DFT results

Crystal, Space group, System, Functional, Remark, Result, experimental value
TaW2Pd, P4/mmm, -, r²SCAN, -, volume 16.1 Å³ per atom, -
BaLa5AlSnO2, P4/mmm, -, GGA-PBEsol, -, formation enthalpy -1.43 eV/atom, -
Ta4Ga2C3, P-3m1, -, r²SCAN, -, total magnetic moment per atom 0.00 μ_B/atom, -
TiS2, Pnma, -, r2SCAN+rVV10, -, formation enthalpy -1.51 eV/atom, "TiS2 (A (low-temperature solid), P-3m1): formation enthalpy -407.1 kJ/mol (298 K)"
Ca15Pd(O2)16, I4/mmm, -, r²SCAN, -, volume 12.0 Å³ per atom, -
Sr2Ca3Si2N6, C2/m, (11-1) surface, r²SCAN, -, surface energy per unit area 0.86 J/m², -
In2Nb3Mo3O12, Pmm2, -, r²SCAN, -, volume 14.9 Å³ per atom, -
Li2Ca9Sn3O4, Cmmm, (021) surface, r2SCAN+rVV10, -, vacuum work function 2.68 eV, -
beta′-YMg7, -, -, r²SCAN, -, total magnetic moment per atom 0.00 μ_B/atom, -
VFe3B4, Pmmn, -, r²SCAN, -, crystal density 6.55 g/cm^3; E_compound − E_competing phases 31 meV per atom; E_coh per atom 5.85 eV/atom; D(E_F) 0.42 per eV per atom, -
Na3Ga2(PO4)2F3, Cmcm, -, r²SCAN, -, total magnetic moment per atom 0.00 μ_B/atom, -
Mg2Sc2Te5, P63/mmc, -, r2SCAN+rVV10, -, shear elastic modulus 21 GPa; tensile modulus 52 GPa, -
BiAl(BO3)2, R-3, (10-14) surface, r²SCAN, -, ionisation energy 6.74 eV, -
brownmillerite Sr2Fe2O5, Ima2, -, r2SCAN+U, -, total magnetic moment per atom 0.00 μ_B/atom, -
ScSbS3, R-3, -, DD-r2SCANH with spin-orbit coupling, -, calculated energy gap 1.36 eV, -
MnCoC, P21/c, (001) surface, r²SCAN, -, vacuum work function 4.00 eV, -
Ag4Si5O12, I-4, -, r²SCAN, -, formation enthalpy -2.12 eV/atom, -
La2OsPtAl2, Pmc21, -, r²SCAN, -, shear elastic modulus 23 GPa; tensile modulus 63 GPa, -
Zn7Ga2, P-31m, (11-20) surface, r²SCAN, -, vacuum work function 4.26 eV, -
HoScB4, P6/mmm, (10-13) surface, r²SCAN, -, vacuum work function 3.14 eV, -
NbPd3, P63/mmc, (30-31) surface, GGA-PBEsol, -, vacuum work function 4.90 eV, -
GeSbTe, P3m1, -, HSE, -, calculated energy gap 0.24 eV, -
WSi2N4, P63/mmc, -, r²SCAN, -, crystal density 6.72 g/cm^3; E_coh per atom 6.31 eV/atom, -
Ca3V2O8 (calcium orthovanadate), C2/m, (201) surface, RPBE, relaxed again to an a axis 6% longer than its try's, H adsorption energy (RPBE) 0.56 eV, -